Simulation summary

DyPdGa (Pnma) was studied in r²SCAN, where its electrical resistivity along the a axis at 300 K equals 37 micro-ohm cm, its ρ_b(300 K) equals 39 micro-ohm cm and its resistivity ρ_c at T = 300 K equals 67 micro-ohm cm. TaO(AsO₄) (P4/n) (evaluated at temperature T = 600 K) was studied in r²SCAN, where its Λ_median of heat-carrying phonons equals 15 nm, its median velocity of the phonons responsible for heat conduction equals 2.8 km/s and its median phonon scattering time for heat-carrying modes equals 5.2 ps.